r²SCAN run on trigonal zirconium oxide (Zr2O) (space group P-31m) finished: ratio of absorption cross-section to particle volume for a small sphere suspended in water at wavelengths of 400 to 700 nm = 13 μm²/μm³, ratio of absorption cross-section to particle volume for a small sphere suspended in water at wavelengths of 700 to 1350 nm = 4.8 μm²/μm³
r²SCAN run on monoclinic intermetallic La3Ru2Ga3 (space group C2/m) finished: electron occupation of the 4s subshell per gallium atom = 1.2, occupied Ga 4s band centre relative to EF = -6.08 eV, electron occupation of the 4p subshell per gallium atom = 2.0, occupied Ga 4p band centre relative to EF = -1.82 eV
r2SCAN+rVV10 run on monoclinic cesium neptunium tin selenide (CsNpSnSe3) (space group P21/m) finished: formation enthalpy = -1.34 eV per atom
r²SCAN run on MgAg2Sb (space group I4/mmm) finished: ratio of absorption cross-section to particle volume for a small sphere suspended in water at wavelengths of 400 to 700 nm = 15 μm²/μm³, ratio of absorption cross-section to particle volume for a small sphere suspended in water at wavelengths of 700 to 1350 nm = 5.3 μm²/μm³
HSE run on orthorhombic Bi2OSF2 (space group Pmc21) finished: calculated minimum direct band gap = 3.38 eV, calculated SOC-corrected band gap = 2.83 eV, calculated lowest direct bandgap including spin-orbit interaction = 2.89 eV
r2SCAN+U run on orthorhombic strontium iron oxide (Sr2FeO3) (space group Immm) finished: C44 = 85.9 GPa, C55 = 44.5 GPa, C66 = 48.8 GPa
r2SCAN shifted to the HSE06 gap run on orthorhombic rubidium gold oxide (RbAuO2) (space group Cmcm) finished: static refractive index n(0) = 1.86, ε∞ = 3.45, n at 589 nm = 1.91, zero-frequency electronic birefringence Δn(0) = 0.444, Δn(589 nm) = 0.498, V-number = 24
r2SCAN+U shifted to the HSE06 gap run on Li5CoCl8 (space group Cmmm) finished: lowest photon energy with direct absorption coefficient α_dir ≥ 1 μm⁻¹ = 3.78 eV, calculated onset energy in excess of the band gap Eg = 0.15 eV, lowest photon energy with direct absorption coefficient α_dir ≥ 10 μm⁻¹ = 3.85 eV, direct absorption coefficient at 589 nm = 0.00 per μm, ideal solar cell efficiency for a 0.5 μm thick absorber with direct absorption only = 0.3 %
r²SCAN run on tetragonal intermetallic ZrRhIr2 (space group P4/mmm) finished: density of states at the Fermi energy including spin-orbit interaction = 0.67 per eV per atom, cohesive energy including spin-orbit coupling = 6.69 eV per atom
r²SCAN run on orthorhombic intermetallic NbWPd6 (space group Pmm2) finished: L* (CIELAB colour) = 81, colour parameter a* = 0.00, b* = -1, CIELAB chroma C* = 1
r²SCAN run on hexagonal manganese germanide (Mn2Ge) (space group P-62m) finished: hyperbolic window width = 0.00 eV, interband ε2 averaged over 800–2500 nm = 31
r²SCAN run on BaAg2Al6 (space group P4/mmm) finished: shear modulus = 24.0 GPa, E = 63.9 GPa, Poisson's coefficient ν = 0.33, mass density = 4.64 g/cc, inverse volume compressibility = 63.3 GPa, elastic anisotropy index Aᵁ = 14